Calculated properties

We ran HSE06 ΔSCF on r2SCAN geometries on the nearest metal to an H on metal at an O vacancy holding one H (charge +1) in In-Ga-Zn oxide (amorphous, 2:1:1 metal atomic ratio) (remark: not checked against measurements; a learned potential made the glass; without the cell's charged background, about 0.2 eV higher per unit of positive charge; some sites include a lasting rearrangement of the glass) and found that its Zn 2p binding energy minus its mean value in the defect-free film (minimum over 7 Zn sites) is 0.18 eV, its ΔBE(Zn 2p) relative to the Zn mean in the defect-free film (max of 7 Zn sites) is 0.85 eV, its Zn 2p XPS binding energy shift from the zinc average of the defect-free film, mean of the 4 sites coordinated to 3 O and 1 H is 0.47 eV and its Zn 2p XPS binding energy shift from the zinc average of the defect-free film, mean of the 3 sites coordinated to 4 O and 1 H is 0.39 eV. We ran r2SCAN+rVV10 on a metal-ferroelectric-metal stack of (111)-oriented Pca2_1 HfO2 and Cr(111) electrodes at zero bias (t = 6 cation planes, Cr (bcc) strained to film, abrupt, single-domain, P relative to Fm-3m fluorite) (remark: not checked against measurements; the electrode is strained by up to 5.6%; sensitive to spin) and found that its normal component of the electric field within the film (negative if directed against the polarisation) is 3.2 MV/cm. We ran hybrid DFT (HSE06) on V_O defect in the interface region of HfSiO4 on Si(001) (interface 1: HfSiO4/top Si(001) face, depth into amorphous HfSiO4: 5.6 Å, site coordination: 1 Hf + 1 Si) (remark: one site in one model; not converged with the cell's size; a lower structure may be missing; this method missed its lab check) and found that its Hubbard U of the defect level, U_eff, with q = +1 as the middle charge state is -0.32 eV. We ran HSE06 on r2SCAN geometries on a Zn atom (bonded to 4 O; 3.31 Å from the defect) at an O vacancy with one H 3.4 Å away (charge -1; as H on metal; the missing O was bonded to 1 Ga and 3 Zn; the metals nearest to the vacant site are Zn at 1.5 Å, Ga at 1.6 Å, Zn at 2.8 Å, Zn at 3.3 Å and Zn at 3.4 Å) in In-Ga-Zn oxide (amorphous, 1:1:2 metal atomic ratio) (remark: such values missed their lab check; a learned potential made the glass; metals trap two of the electrons, and in HSE06 such forms are almost never as stable as charge +1) and found that its ⁶⁷Zn quadrupole coupling C_Q (eQV_zz/h) is 23.4 MHz. We ran DD-r2SCAN on Rh at the In position (RhIn) in zinc-blende InP (F-43m) (N↑ − N↓ equivalent to 1 μB at q = +1 and 2 μB at q = 0) (remark: the spin is unsure; from an extrapolated curve; such barriers missed their lab check, and real ones can be far lower) and found that its classical activation energy for electron capture at charge +1, from the CC diagram is 0.74 eV and its classical hole capture barrier at charge 0 from the configuration coordinate diagram is 0.26 eV. When the reaction of Si(OH)3–OSiH3 (model compound for SiO2) with H3PO4 and the H3O⁺ ion that cleaves the Si–O linkage in water (3 extra explicit H2O, [preassociated etchant] = 1 M, associative alternative to the lowest-energy path found) is calculated with r2SCAN-D4/SMD//B3LYP-D4 (remark: this method missed its lab check), the Gibbs energy of activation at 25 °C taken as the largest increase from the reactants or any preceding minimum is 77.9 kJ/mol. We ran r2SCAN+rVV10 on rutile TiO2 with 1 Pb for Ti and 2 Ta for Ti in 16 formula units (lowest arrangement found, stress-free, space group P1, the ideal rutile cell's axes a ≤ b) (remark: not checked against measurements; the rutile cell can't hold a distortion that may lower it; undoped rutile TiO2 comes out much too soft; includes local shifts around the defects) and found that its mean Ti polar displacement ⟨u_a⟩ is 0.014 Å, its average polar shift of Ti in the b direction is 0.023 Å and its average polar displacement of Ti along c is 0.002 Å. When a single Re adatom on 4H-SiC(0001), with one H on each top Si atom (including any reaction with the surface) is calculated with r2SCAN+rVV10 (remark: this method missed its lab check; it reacts with the surface, and a lower structure may well be missing), the atomic binding energy to the surface, referenced to the atom in vacuum (positive if bound) is 3.14 eV.